Relaxed structures from a DFT study of Pb on Ga's site in Ga3AlAs4 (P-43m)

They can include metastable forms and reference structures, such as a clean host or a free molecule. Learned potentials proposed many of the starting structures, and made any amorphous part.

A periodic cell (Al6As24Ga17Pb, net moment 1 μB), relaxed in DD-RSH-CAM:
48
Lattice="-5.6712 -5.6712 5.6712 -5.6712 5.6712 5.6712 -5.6712 0 -11.3425" pbc="T T T"
As -7.226 1.236 -6.942
Ga -8.455 -2.834 -5.703
Ga -8.537 2.836 -5.658
Al -5.655 -0.055 -5.631
As -9.762 -4.437 -4.419
As -4.234 1.393 -4.266
As -12.746 4.249 -4.264
As -7.069 -1.449 -4.222
As -9.937 1.408 -4.249
Pb -11.329 -2.859 -2.847
Ga -8.453 0.038 -2.85
Ga -2.824 -0.024 -2.843
Ga -11.331 2.836 -2.845
As -4.245 -1.415 -1.403
As -12.725 1.41 -1.44
As -7.044 1.437 -1.426
As -9.919 4.25 -1.423
As -9.773 -1.27 -1.272
Ga -8.456 -2.846 0.035
Al -11.332 0.04 0.034
Al -5.663 -0.004 -0.007
Ga -8.499 2.827 -0.015
As -12.716 -1.453 1.389
As -7.058 -1.407 1.436
As -9.92 1.442 1.433
As -4.242 1.399 1.394
As -7.077 4.254 1.387
Ga -11.307 -2.848 2.808
Ga -5.684 -2.846 2.845
Ga -14.115 -0.062 2.836
Ga -2.877 -0.061 2.82
Ga -8.497 0.009 2.827
Ga -5.665 2.826 2.781
Ga -11.327 2.826 2.873
As -7.084 -4.276 4.25
As -9.935 -1.407 4.22
As -7.073 1.442 4.221
As -4.253 4.222 4.208
As -4.277 -1.451 4.267
As -12.75 1.4 4.261
Ga -8.537 -2.846 5.618
Al -5.665 0.038 5.624
Al -5.667 5.616 5.617
Al -11.331 -0.004 5.664
Ga -8.495 2.828 5.667
As -7.222 -1.271 6.931
As -9.947 1.437 7.079
Ga -8.541 0.038 8.505

A periodic cell (Al6As24Ga17Pb, charge -1), relaxed in DD-RSH-CAM with forces of up to 0.11 eV/Å left:
48
Lattice="-5.6712 -5.6712 5.6712 -5.6712 5.6712 5.6712 -5.6712 0 -11.3425" pbc="T T T"
Ga -8.519 -0.014 -8.467
As -7.107 1.377 -7.052
Ga -8.446 -2.797 -5.714
Ga -8.496 2.848 -5.699
Al -5.707 -0.008 -5.645
As -9.902 1.41 -4.284
As -4.227 1.377 -4.259
As -7.102 -1.401 -4.199
Pb -11.007 -3.034 -3.143
Ga -11.289 2.852 -2.896
Ga -5.679 -2.816 -2.79
Ga -8.524 0.025 -2.78
Ga -2.817 -0.018 -2.823
Ga -5.633 2.784 -2.849
As -12.698 1.478 -1.485
As -7.1 -4.23 -1.373
As -4.264 -1.399 -1.386
As -7.079 1.437 -1.402
As -9.944 4.268 -1.399
As -9.908 -1.294 -1.269
Ga -8.512 -2.787 0.044
Al -5.694 0 0.009
Al -11.408 0.052 0.042
Ga -8.536 2.834 0.013
As -15.038 0.828 0.853
As -12.711 -1.482 1.441
As -1.434 -1.413 1.419
As -9.971 1.445 1.449
As -4.235 1.373 1.385
As -7.084 4.243 1.404
As -7.089 -1.388 1.465
Ga -5.657 2.785 2.767
Ga -5.697 -2.817 2.869
Ga -14.11 -0.065 2.887
Ga -8.539 0.026 2.856
As -9.959 -1.418 4.244
As -7.09 1.444 4.24
As -4.299 4.2 4.197
As -7.108 -4.238 4.275
As -4.295 -1.407 4.289
Al -5.709 5.606 5.612
Ga -8.53 -2.789 5.681
Al -11.352 0.009 5.681
Al -5.721 0.032 5.678
Ga -8.522 2.829 5.685
As -7.19 -1.299 7.061
As -9.974 1.446 7.111
Ga -8.55 0.046 8.548
